Formula	Space group	Theory	Result
LaTe3TlZn	#63	r2SCAN+rVV10	average QTAIM atomic volume of Tl 31.9 Å3; average QTAIM atomic volume of La 23.1 Å3; average QTAIM atomic volume of Zn 16.7 Å3; average QTAIM atomic volume of Te 43.6 Å3
C7H6BrNO	#19	r2SCAN+rVV10	average QTAIM atomic volume of C 10.4 Å3; average QTAIM atomic volume of H 5.4 Å3; average QTAIM atomic volume of O 14.9 Å3; average QTAIM atomic volume of N 13.2 Å3; average QTAIM atomic volume of Br 35.7 Å3
LiAgAt2	P3m1	r2SCAN+rVV10	average QTAIM atomic volume of Li 4.3 Å3; average QTAIM atomic volume of Ag 26.5 Å3; average QTAIM atomic volume of At 56.7 Å3
Ir4La3Mg4	#71	DFT-r2SCAN	average QTAIM atomic volume of La 21.7 Å3; average QTAIM atomic volume of Mg 6.5 Å3; average QTAIM atomic volume of Ir 36.2 Å3
C6Hf5Sc	#12	DFT-r2SCAN	average QTAIM atomic volume of Sc 9.0 Å3; average QTAIM atomic volume of Hf 11.2 Å3; average QTAIM atomic volume of C 14.2 Å3
Al7Ca2Mg12	#147	DFT-r2SCAN	average QTAIM atomic volume of Ca 15.3 Å3; average QTAIM atomic volume of Mg 8.6 Å3; average QTAIM atomic volume of Al 45.7 Å3
Sc3SiSe	P21/m	DFT-r2SCAN	average QTAIM atomic volume of Sc 14.1 Å3; average QTAIM atomic volume of Si 35.3 Å3; average QTAIM atomic volume of Se 32.4 Å3
K2O3Pb2	#199	DFT-r2SCAN	average QTAIM atomic volume of K 19.7 Å3; average QTAIM atomic volume of Pb 29.9 Å3; average QTAIM atomic volume of O 17.2 Å3
AgInMg2Se4	#8	r2SCAN+rVV10	average QTAIM atomic volume of Ag 23.8 Å3; average QTAIM atomic volume of Mg 6.9 Å3; average QTAIM atomic volume of In 20.7 Å3; average QTAIM atomic volume of Se 38.9 Å3
Zn3Mn2O7	Cmc21	r2SCAN+U	average QTAIM atomic volume of Zn 8.8 Å3; average QTAIM atomic volume of Mn 6.7 Å3; average QTAIM atomic volume of O 10.7 Å3
B2H12Li2N2	#19	r2SCAN+rVV10	average QTAIM atomic volume of Li 3.4 Å3; average QTAIM atomic volume of B 3.8 Å3; average QTAIM atomic volume of N 14.5 Å3; average QTAIM atomic volume of H 8.1 Å3
C20H17N3	#4	r2SCAN+rVV10	average QTAIM atomic volume of C 9.6 Å3; average QTAIM atomic volume of H 6.2 Å3; average QTAIM atomic volume of N 17.8 Å3
La5PtTe2	Pbam	r2SCAN+rVV10	average QTAIM atomic volume of La 26.8 Å3; average QTAIM atomic volume of Pt 36.7 Å3; average QTAIM atomic volume of Te 39.3 Å3
Cl12Cu2Pb5	#12	r2SCAN+rVV10	average QTAIM atomic volume of Pb 24.4 Å3; average QTAIM atomic volume of Cu 13.2 Å3; average QTAIM atomic volume of Cl 30.0 Å3
AgBr6LiPd	#163	r2SCAN+rVV10	average QTAIM atomic volume of Li 3.6 Å3; average QTAIM atomic volume of Ag 18.9 Å3; average QTAIM atomic volume of Pd 14.4 Å3; average QTAIM atomic volume of Br 31.3 Å3
Co5Ni6Pt	#65	DFT-r2SCAN	average QTAIM atomic volume of Co 10.4 Å3; average QTAIM atomic volume of Ni 10.7 Å3; average QTAIM atomic volume of Pt 16.6 Å3
FNa2O2Ti	#12	r2SCAN+U	average QTAIM atomic volume of Na 7.6 Å3; average QTAIM atomic volume of Ti 8.5 Å3; average QTAIM atomic volume of O 14.2 Å3; average QTAIM atomic volume of F 15.6 Å3
Tm2Zn17	P63/mmc	DFT-r2SCAN	average QTAIM atomic volume of Tm 16.6 Å3; average QTAIM atomic volume of Zn 15.1 Å3
C12H20BPSi	#4	r2SCAN+rVV10	average QTAIM atomic volume of Si 4.7 Å3; average QTAIM atomic volume of B 4.1 Å3; average QTAIM atomic volume of C 11.9 Å3; average QTAIM atomic volume of P 11.1 Å3; average QTAIM atomic volume of H 7.4 Å3
ReSi3U2	#194	DFT-r2SCAN	average QTAIM atomic volume of U 18.9 Å3; average QTAIM atomic volume of Re 18.7 Å3; average QTAIM atomic volume of Si 14.6 Å3
O12Pu7	#148	r2SCAN+U	average QTAIM atomic volume of Pu 17.6 Å3; average QTAIM atomic volume of O 13.8 Å3
Al3AuNb2	#194	DFT-r2SCAN	average QTAIM atomic volume of Nb 17.5 Å3; average QTAIM atomic volume of Au 28.0 Å3; average QTAIM atomic volume of Al 9.8 Å3
cubic terbium trihydride	-	DFT-r2SCAN	average QTAIM atomic volume of Tb 14.7 Å3; average QTAIM atomic volume of H 6.7 Å3
Cu2O24P6SbV3	#1	r2SCAN+U	average QTAIM atomic volume of Cu 12.4 Å3; average QTAIM atomic volume of V 7.6 Å3; average QTAIM atomic volume of Sb 8.3 Å3; average QTAIM atomic volume of P 2.8 Å3; average QTAIM atomic volume of O 15.3 Å3
MnO5Sr2Y	#36	r2SCAN+U	average QTAIM atomic volume of Sr 16.6 Å3; average QTAIM atomic volume of Y 12.4 Å3; average QTAIM atomic volume of Mn 9.1 Å3; average QTAIM atomic volume of O 14.9 Å3
Ce3PuO7	Cmcm	r2SCAN+U	average QTAIM atomic volume of Ce 17.1 Å3; average QTAIM atomic volume of Pu 16.9 Å3; average QTAIM atomic volume of O 14.4 Å3
C12H8IN3	#2	r2SCAN+rVV10	average QTAIM atomic volume of C 11.0 Å3; average QTAIM atomic volume of H 6.5 Å3; average QTAIM atomic volume of N 15.2 Å3; average QTAIM atomic volume of I 29.2 Å3
Sc2NiIr3Si4	P-4m2	DFT-r2SCAN	average QTAIM atomic volume of Sc 11.0 Å3; average QTAIM atomic volume of Ni 13.0 Å3; average QTAIM atomic volume of Ir 25.4 Å3; average QTAIM atomic volume of Si 10.5 Å3
Be2Mn	#194	DFT-r2SCAN	average QTAIM atomic volume of Mn 13.1 Å3; average QTAIM atomic volume of Be 3.9 Å3
Ni2RhV	#59	DFT-r2SCAN	average QTAIM atomic volume of V 9.1 Å3; average QTAIM atomic volume of Ni 11.3 Å3; average QTAIM atomic volume of Rh 15.4 Å3
MnO4Sn	#109	r2SCAN+U	average QTAIM atomic volume of Mn 6.9 Å3; average QTAIM atomic volume of Sn 9.6 Å3; average QTAIM atomic volume of O 11.9 Å3
La6AgN3	P21/m	r2SCAN+rVV10	average QTAIM atomic volume of Ag 34.6 Å3; average QTAIM atomic volume of La 28.3 Å3; average QTAIM atomic volume of N 16.0 Å3